Simulation summary

When a Ti substitutional on Ta (Ti<sub>Ta</sub>) in ordered Ta<sub>0.5</sub>Nb<sub>0.5</sub>C (space group P4/mmm) (25% Ti doping) is calculated with DFT (PBEsol), the D(E) averaged from about 0.4 eV below to about 0.4 eV above E<sub>F</sub> is 0.337 states/eV per atom.

When As substituting for Se in MoReS3Se (space group P3m1) (1 in 4) is calculated with PBE+rVV10L (remark: doubtful: it includes the strain energy of another functional's geometry), the substitution energy E<sub>sub</sub> is -0.39 eV.

We ran r2SCAN meta-GGA on the GeSi<sub>3</sub>C<sub>3</sub>Sn(11-20) surface (space group P3m1) (6.7 Å thick) and found that its ionization potential (IP) is 4.75 eV.

We ran optB86b-vdW on a sheet of B2CTe (space group R3m) (4 layers) (remark: doubtful) and found that its work function φ is 4.39 eV.

We ran PET-OMat-S (machine-learned potential) on the (111) surface of Fe (space group Fm-3m) (7.9 Å film) and found that its surface energy per unit area is 2.50 J/m^2. In the lab, Fe (bcc, Im-3m) shows a mean surface energy of 2.1 J/m².

We ran PET-OMat-S (machine-learned potential) on CoNiSi<sub>4</sub> (space group C2/m) and found that its mean atomic volume is 12.9 Å³/atom.

When a (11-20) slab of AlBN<sub>2</sub> (approx. thickness 7 Å, Sb instead of the outermost N) is calculated with DFT (PBE), the electron affinity is 3.86 eV.

We ran r2SCAN meta-GGA on SnPb2Si3Ge6 (space group P31m) and found that its mean atomic volume is 25.8 Å³/atom.

When IrCoGeSi (space group P2<sub>1</sub>) is calculated with MACE-MPA-0 (machine-learned potential), the mean atomic volume is 12.9 Å³/atom.

We ran MACE-MPA-0 (machine-learned potential) on an atomically thin sheet of HfSnSe<sub>4</sub> (space group P2/m) (layer number N = 1) (remark: doubtful: it includes the strain energy of another functional's geometry) and found that its E<sub>f</sub> is -0.81 eV atom⁻¹.

When the Ni<sub>2</sub>InSb(010) surface (space group Pmn2<sub>1</sub>) (12.2 Å thick) is calculated with DFT (PBEsol), the D(E) averaged from about 0.2 eV below to about 0.2 eV above E<sub>F</sub> is 0.538 states/eV per atom.

We ran r2SCAN meta-GGA on the Sc<sub>2</sub>AlN<sub>3</sub>(100) surface (space group C2/m) (13.8 Å thick) (remark: doubtful: it includes the strain energy of another functional's geometry) and found that its surface energy per unit area is 3.14 J/m^2.

When the (11-20) surface of KO3Br (space group R3m) (11.8 Å film) is calculated with DFT (PBEsol), the ionization potential (IP) is 6.53 eV.

When ordered Al<sub>0.5</sub>InGa<sub>0.5</sub>O<sub>3</sub> (space group R3) is calculated with MACE-MPA-0 (machine-learned potential), the mean atomic volume is 11.0 Å³/atom.

When the rock-salt ScN(001) surface (6.7 Å thick) is calculated with DFT (PBE), the electron affinity is 3.32 eV.

We ran PET-OMAD-S (machine-learned potential) on SnSi6C7 (space group R3m) and found that its elastic stiffness constant C<sub>44</sub> is 125.5 GPa.